Within r2SCAN + spin-orbit coupling, mobile electrons in GeO₂ (C2, monoclinic) is found to have a maximum PF/τ at 300 K of 2.9 ×10¹⁰ W/(m K² s), a maximum PF/τ at 600 K of 8.0 ×10¹⁰ W/(m K² s) and a maximum PF/τ at 900 K of 14 ×10¹⁰ W/(m K² s). Within HSE06 + spin-orbit coupling, mobile electrons in NbInBa₄O₈ (Cmmm, orthorhombic) is found to have a largest ratio of power factor to scattering time at 300 K with a thermopower of at least 100 μV/K in magnitude of 5.2 ×10¹⁰ W/(m K² s). Holes in the valence band of AsTeSe₂ (P1, triclinic) was studied in HSE06 + spin-orbit coupling, where its maximum PF/τ at 300 K equals 5.1 ×10¹⁰ W/(m K² s), its maximum PF/τ at 600 K equals 13 ×10¹⁰ W/(m K² s) and its maximum PF/τ at 900 K equals 19 ×10¹⁰ W/(m K² s). Within r2SCAN + spin-orbit coupling, holes in the valence band of Ho₂O₂Se (P3̄m1, trigonal) is found to have a maximum PF/τ at 300 K of 5.7 ×10¹⁰ W/(m K² s), a maximum PF/τ at 600 K of 14 ×10¹⁰ W/(m K² s) and a maximum PF/τ at 900 K of 28 ×10¹⁰ W/(m K² s). Within HSE06 + spin-orbit coupling, mobile electrons in α-CaZn₂P₂O₈ is found to have a maximum PF/τ at 300 K of 3.0 ×10¹⁰ W/(m K² s), a maximum PF/τ at 600 K of 8.2 ×10¹⁰ W/(m K² s) and a maximum PF/τ at 900 K of 15 ×10¹⁰ W/(m K² s). Within r2SCAN + spin-orbit coupling, holes in the valence band of MgAg₂GeO₄ (I4̄, tetragonal) (remark: The undoped crystal's own electrons and holes change the coefficient by 10 μV/K or more up to 10¹⁸ per cm³ at 600 K and up to 10²⁰ at 900 K, and the second set's often at heavier doping and lower temperature too. Those values, of which some even have their sign reversed, hang on the gap, and on giving electrons and holes the same relaxation time. r2SCAN usually makes a gap too narrow. HSE06 gives these bands a gap of 1.93 eV) is found to have a maximum PF/τ at 300 K of 23 ×10¹⁰ W/(m K² s), a maximum PF/τ at 600 K of 27 ×10¹⁰ W/(m K² s) and a maximum PF/τ at 900 K of 24 ×10¹⁰ W/(m K² s). Mobile electrons in Ta₃InO₉ (P2₁/m, monoclinic) was studied in r2SCAN + spin-orbit coupling, where its maximum PF/τ at 300 K equals 5.0 ×10¹⁰ W/(m K² s), its maximum PF/τ at 600 K equals 14 ×10¹⁰ W/(m K² s) and its maximum PF/τ at 900 K equals 21 ×10¹⁰ W/(m K² s). Within r2SCAN + spin-orbit coupling, holes in the valence band of Sc₄GeTe₄ (C2/m, monoclinic) (remark: The undoped crystal's own electrons and holes change the coefficient by 10 μV/K or more up to 10²⁰ per cm³ at 300 K, up to 10²⁰ at 600 K and up to 10²⁰ at 900 K, and the second set's often at heavier doping and lower temperature too. Those values, of which some even have their sign reversed, hang on the overlap, and on giving electrons and holes the same relaxation time. r2SCAN can close a real gap. HSE06 gives these bands no gap) is found to have a maximum PF/τ at 300 K of 1.4 ×10¹⁰ W/(m K² s), a maximum PF/τ at 600 K of 4.7 ×10¹⁰ W/(m K² s) and a maximum PF/τ at 900 K of 7.6 ×10¹⁰ W/(m K² s). Within HSE06 + spin-orbit coupling, mobile electrons in CuAg₃S₂ (I4₁/a, tetragonal) is found to have a largest ratio of power factor to scattering time at 300 K with a thermopower of at least 100 μV/K in magnitude of 8.7 ×10¹⁰ W/(m K² s). Mobile electrons in Ga₂CuAgO₄ (P6̄m2, hexagonal) was studied in HSE06 + spin-orbit coupling, where its maximum PF/τ at 300 K equals 2.9 ×10¹⁰ W/(m K² s), its maximum PF/τ at 600 K equals 7.6 ×10¹⁰ W/(m K² s) and its maximum PF/τ at 900 K equals 12 ×10¹⁰ W/(m K² s). Within HSE06 + spin-orbit coupling, holes in the valence band of pyrochlore Ti₂Y₂O₇ (Fd3̄m, cubic) is found to have a maximum PF/τ at 300 K of 36 ×10¹⁰ W/(m K² s), a maximum PF/τ at 600 K of 59 ×10¹⁰ W/(m K² s) and a maximum PF/τ at 900 K of 61 ×10¹⁰ W/(m K² s). Mobile electrons in ordered Ba₀.₇₅Sr₀.₂₅MgF₄ (Cm, monoclinic) was studied in r2SCAN + spin-orbit coupling, where its maximum PF/τ at 300 K equals 3.1 ×10¹⁰ W/(m K² s), its maximum PF/τ at 600 K equals 8.4 ×10¹⁰ W/(m K² s) and its maximum PF/τ at 900 K equals 15 ×10¹⁰ W/(m K² s). Holes in the valence band of In₂O₅As (P1̄, triclinic) was studied in HSE06 + spin-orbit coupling, where its maximum PF/τ at 300 K equals 12 ×10¹⁰ W/(m K² s), its maximum PF/τ at 600 K equals 21 ×10¹⁰ W/(m K² s) and its maximum PF/τ at 900 K equals 25 ×10¹⁰ W/(m K² s). Mobile electrons in ordered Ge₀.₄₃₇₅Si₀.₅₆₂₅ (Pm, monoclinic) was studied in r2SCAN + spin-orbit coupling (remark: The undoped crystal's own electrons and holes change the coefficient by 10 μV/K or more up to 10¹⁸ per cm³ at 600 K and up to 10¹⁹ at 900 K, and the second set's often at heavier doping and lower temperature too. Those values hang on the gap, and on giving electrons and holes the same relaxation time. r2SCAN usually makes a gap too narrow. HSE06 gives these bands a gap of 0.95 eV), where its largest ratio of power factor to scattering time at 300 K with a thermopower of at least 100 μV/K in magnitude equals 10 ×10¹⁰ W/(m K² s) and its largest ratio of power factor to scattering time at 600 K with a thermopower of at least 100 μV/K in magnitude equals 37 ×10¹⁰ W/(m K² s). Within HSE06 + spin-orbit coupling, holes in Sr5Bi2OS (P4/mmm) is found to have a maximum PF/τ at 300 K of 3.4 ×10¹⁰ W/(m K² s), a maximum PF/τ at 600 K of 7.3 ×10¹⁰ W/(m K² s) and a maximum PF/τ at 900 K of 11 ×10¹⁰ W/(m K² s). Within r2SCAN + spin-orbit coupling, holes in the valence band of IrGeP (Pmn2₁, orthorhombic) (remark: The undoped crystal's own electrons and holes change the coefficient by 10 μV/K or more up to 10¹⁸ per cm³ at 300 K, up to 10¹⁹ at 600 K and up to 10²⁰ at 900 K, and the second set's often at heavier doping and lower temperature too. Those values hang on the gap, and on giving electrons and holes the same relaxation time. r2SCAN usually makes a gap too narrow. HSE06 gives these bands a gap of 0.45 eV) is found to have a maximum PF/τ at 300 K of 27 ×10¹⁰ W/(m K² s), a maximum PF/τ at 600 K of 82 ×10¹⁰ W/(m K² s) and a maximum PF/τ at 900 K of 130 ×10¹⁰ W/(m K² s). Within HSE06 + spin-orbit coupling, holes in ZnTiN2 (I-42d) is found to have a maximum PF/τ at 300 K of 17 ×10¹⁰ W/(m K² s), a maximum PF/τ at 600 K of 43 ×10¹⁰ W/(m K² s) and a maximum PF/τ at 900 K of 57 ×10¹⁰ W/(m K² s). Within r2SCAN + spin-orbit coupling, holes in the valence band of stannite SnCdCu₂S₄ (I4̄2m, tetragonal) (remark: The undoped crystal's own electrons and holes change the coefficient by 10 μV/K or more up to 10¹⁸ per cm³ at 300 K, up to 10¹⁹ at 600 K and up to 10²⁰ at 900 K, and the second set's often at heavier doping and lower temperature too. Those values, of which some even have their sign reversed, hang on the gap, and on giving electrons and holes the same relaxation time. r2SCAN usually makes a gap too narrow. HSE06 gives these bands a gap of 1.07 eV) is found to have a maximum PF/τ at 300 K of 16 ×10¹⁰ W/(m K² s), a maximum PF/τ at 600 K of 44 ×10¹⁰ W/(m K² s) and a maximum PF/τ at 900 K of 69 ×10¹⁰ W/(m K² s). Holes in the valence band of orthorhombic-I ZrO₂ was studied in HSE06 + spin-orbit coupling, where its maximum PF/τ at 300 K equals 15 ×10¹⁰ W/(m K² s), its maximum PF/τ at 600 K equals 34 ×10¹⁰ W/(m K² s) and its maximum PF/τ at 900 K equals 45 ×10¹⁰ W/(m K² s). Holes in the valence band of InSe₂ (C2/m, monoclinic) was studied in r2SCAN + spin-orbit coupling (remark: The undoped crystal's own electrons and holes change the coefficient by 10 μV/K or more up to 10¹⁸ per cm³ at 600 K and up to 10¹⁹ at 900 K, and the second set's often at heavier doping and lower temperature too. Those values, of which some even have their sign reversed, hang on the gap, and on giving electrons and holes the same relaxation time. r2SCAN usually makes a gap too narrow. HSE06 gives these bands a gap of 0.87 eV), where its maximum PF/τ at 300 K equals 11 ×10¹⁰ W/(m K² s), its maximum PF/τ at 600 K equals 27 ×10¹⁰ W/(m K² s) and its maximum PF/τ at 900 K equals 44 ×10¹⁰ W/(m K² s). Mobile electrons in GaSc₂F₉ (P3̄m1, trigonal) was studied in r2SCAN + spin-orbit coupling (remark: The electrons are so heavy that they may hop rather than move in bands, which the calculation assumes), where its maximum PF/τ at 300 K equals 27 ×10¹⁰ W/(m K² s), its maximum PF/τ at 600 K equals 34 ×10¹⁰ W/(m K² s) and its maximum PF/τ at 900 K equals 35 ×10¹⁰ W/(m K² s). Mobile electrons in TiNa₄O₄ (P1̄, triclinic) was studied in HSE06 + spin-orbit coupling, where its maximum PF/τ at 300 K equals 3.3 ×10¹⁰ W/(m K² s), its maximum PF/τ at 600 K equals 9.1 ×10¹⁰ W/(m K² s) and its maximum PF/τ at 900 K equals 16 ×10¹⁰ W/(m K² s). Holes in the valence band of Ag₂SiO₃ (P2₁2₁2₁, orthorhombic) was studied in HSE06 + spin-orbit coupling, where its maximum PF/τ at 300 K equals 6.6 ×10¹⁰ W/(m K² s), its maximum PF/τ at 600 K equals 11 ×10¹⁰ W/(m K² s) and its maximum PF/τ at 900 K equals 15 ×10¹⁰ W/(m K² s). Mobile electrons in PtMgSr₃O₆ (R3̄c, rhombohedral) was studied in r2SCAN + spin-orbit coupling (remark: The electrons are so heavy that they may hop rather than move in bands, which the calculation assumes), where its maximum PF/τ at 300 K equals 14 ×10¹⁰ W/(m K² s), its maximum PF/τ at 600 K equals 19 ×10¹⁰ W/(m K² s) and its maximum PF/τ at 900 K equals 18 ×10¹⁰ W/(m K² s).